According to DFT-LDA, In<sub>2</sub>AlBO<sub>6</sub> (R32, rhombohedral) (remark: doubtful: it includes the strain energy of another functional's geometry) has an enthalpy of mixing ΔH<sub>mix</sub> from the R-3c end members InBO<sub>3</sub> and InAlO<sub>3</sub> of 78.32 meV atom⁻¹.